palmierite-type strontium orthovanadate
functional: PET-MAD-S 1.6 (machine-learned potential)
highest zone-centre vibration of the computed cell: 871.8 cm⁻¹

NiMgO2 (P4/mmm, No. 123)
functional: r2SCAN meta-GGA
highest zone-centre vibration of the computed cell: 577.6 cm⁻¹
largest spin moment on one atom: 1.701 μB